Calculated properties

- a-HfO2 (6.7 F/nm²), Hf atom (bonded to 4 Cl, and to 2 F of the surface) of intact adsorbed HfCl4, areal coverage of 0.84 per square nanometer: r2SCAN on r2SCAN+rVV10 geometries (remark: one small patch, and a learned potential made the glass; the surface is metastable, as it has a lower form; a bond of the surface opens) net Bader charge of the hafnium atom in the ground state 2.50 e, net Bader charge of the core-ionized hafnium atom, core-hole charge included 2.54 e, gain in QTAIM electron population of the adsorbate due to the core hole (exaggerates the charge transfer) 0.19